Calculations on Sr2PrSbO6 (#14) with r2SCAN meta-GGA yield a b-axis hole mass mh,b of 3.9 mₑ, a mh at 16° to the (001) plane normal of 4.0 mₑ and an effective mass of holes at 16° to the a-axis of 5.4 mₑ.
Calculations on Mg4Rh3Pt (I4/mmm) with r2SCAN meta-GGA yield an elastic stiffness C11 of 230 GPa, an elastic stiffness C12 of 65.7 GPa, an elastic stiffness C13 of 98.1 GPa, an elastic stiffness C33 of 197 GPa, an elastic stiffness C44 of 82.9 GPa and an elastic stiffness C66 of 49.6 GPa.
Calculations on K3Sr2SbO6 (#12) with r2SCAN meta-GGA yield a formation energy of -2.2 eV per atom.
With r2SCAN meta-GGA, we obtain for FeNi6Al (#123) a volume per atom of 11 Å3/atom.
Calculations on Ir3Ga4 (#166) with r2SCAN meta-GGA yield a n(Ir 5d) per atom summed over filled states of 8.1, an iridium 5d band centre (filled states only, Fermi level at zero) of -2.93 eV, a n(Ga 4s) per atom summed over filled states of 1.0, a gallium 4s band centre (filled states only, Fermi level at zero) of -7.59 eV, a n(Ga 4p) per atom summed over filled states of 2.1 and a gallium 4p band centre (filled states only, Fermi level at zero) of -4.45 eV.
Calculations on ScPtAu2 (I-4m2) with r2SCAN meta-GGA yield a R at λ = 450 nm of 51 %, a R at λ = 550 nm of 54 %, a R at λ = 633 nm of 56 % and a R at λ = 650 nm of 56 %.
Calculations on SrYPd2In4 (#38) with r2SCAN meta-GGA yield a n(In 5p) per atom summed over filled states of 2.3 and an indium 5p band centre (filled states only, Fermi level at zero) of -2.64 eV.
With r2SCAN meta-GGA, we obtain for MgAl6O10 (Cm) an effective mass of electrons of 0.62 mₑ.
Calculations on Sc6In2C (#225) with r2SCAN meta-GGA yield a bulk modulus B0 of 76 GPa.
With r2SCAN meta-GGA, we obtain for ordered Hf0.5Ti1.5SnC (#156) a minimum Ti–C interatomic distance of 2.15 Å, a minimum Hf–C interatomic distance of 2.25 Å and a minimum Ti–Sn interatomic distance of 2.95 Å.
With r2SCAN meta-GGA, we obtain for Th2Al7 (Pbam) a n(Th 6d) per atom summed over filled states of 3.1, a thorium 6d band centre (filled states only, Fermi level at zero) of -2.40 eV, a n(Th 5f) per atom summed over filled states of 0.5, a thorium 5f band centre (filled states only, Fermi level at zero) of -1.44 eV, a n(Al 3p) per atom summed over filled states of 2.0 and an aluminum 3p band centre (filled states only, Fermi level at zero) of -3.24 eV.
With r2SCAN meta-GGA, we obtain for Nb2Ga3 (Fdd2) a Ga–Ga nearest-neighbor distance of 2.57 Å and a minimum Nb–Ga interatomic distance of 2.69 Å.